Simulation summary

Formula, Symmetry, Functional, Result
Ra2CdGe2O7, P-421m, r²SCAN, quadrupole coupling size (Ge) 41.6 MHz; highest NQR line (Ge) 6.53 MHz
Sr2MgIr3As4, P-4m2, r²SCAN, quadrupole coupling size (Mg) 1.50 MHz; highest NQR line (Mg) 0.450 MHz
ScVAs, Pnma, r²SCAN, quadrupole coupling size (V) 3.06 MHz; highest NQR line (V) 0.654 MHz; field gradient Vzz (As) -1.88 ×10²¹ V/m²; field gradient's asymmetry (As) 0.07; quadrupole coupling size (As) 14.1 MHz; highest NQR line (As) 7.06 MHz
Fr4CoO4, C2/m, r2SCAN+U+rVV10, quadrupole coupling size (O) 5.21 MHz; highest NQR line (O) 1.45 MHz
Na3Mn3CrSe8, R-3m, r²SCAN, quadrupole coupling size (Mn) 4.16 MHz; highest NQR line (Mn) 1.23 MHz; field gradient Vzz (Cr) 0.34 ×10²¹ V/m²; field gradient's asymmetry (Cr) 0.00; quadrupole coupling size (Cr) 1.23 MHz; highest NQR line (Cr) 0.617 MHz
RbKBeBr4, P21/m, r2SCAN+rVV10, quadrupole coupling size (K) 1.65 MHz; highest NQR line (K) 0.918 MHz; field gradient Vzz (Be) 0.073 ×10²¹ V/m²; field gradient's asymmetry (Be) 0.26; quadrupole coupling size (Be) 0.093 MHz; highest NQR line (Be) 0.047 MHz
CsCmO2, P63/mmc, r²SCAN, quadrupole coupling size (O) 0.021 MHz; highest NQR line (O) 0.006 MHz
Dy3Ni6Ga2, Im-3m, r²SCAN, quadrupole coupling size (Ga) 19.3 MHz; highest NQR line (Ga) 9.67 MHz
Ca4GeBi, C2/c, r²SCAN, quadrupole coupling size (Bi) 194 MHz; highest NQR line (Bi) 31.5 MHz
demicheleite-(Cl) (BiSCl), Pnma, r2SCAN+rVV10, quadrupole coupling size (S) 7.13 MHz; highest NQR line (S) 3.87 MHz; field gradient Vzz (Cl) -8.31 ×10²¹ V/m²; field gradient's asymmetry (Cl) 0.24; quadrupole coupling size (Cl) 16.4 MHz; highest NQR line (Cl) 8.28 MHz
KZr2Se6, Immm, r2SCAN+rVV10, quadrupole coupling size (Zr) 3.20 MHz; highest NQR line (Zr) 0.941 MHz
La2Ir3CuSb4, P-4m2, r²SCAN, quadrupole coupling size (Cu) 4.66 MHz; highest NQR line (Cu) 2.33 MHz
W3GaAl3Ge2, C2, r²SCAN, quadrupole coupling size (Ge) 31.5 MHz; highest NQR line (Ge) 5.24 MHz
BaZn2GaSn, I4mm, r²SCAN, quadrupole coupling size (Zn) 8.39 MHz; highest NQR line (Zn) 2.48 MHz; field gradient Vzz (Ga) 3.64 ×10²¹ V/m²; field gradient's asymmetry (Ga) 0.00; quadrupole coupling size (Ga) 15.1 MHz; highest NQR line (Ga) 7.53 MHz
C4H2N5NaO, P21/c, r2SCAN+rVV10, quadrupole coupling size (O) 8.13 MHz; highest NQR line (O) 2.22 MHz
Ba3Sr2CaO6, C2/m, r²SCAN, quadrupole coupling size (Ca) 0.809 MHz; highest NQR line (Ca) 0.173 MHz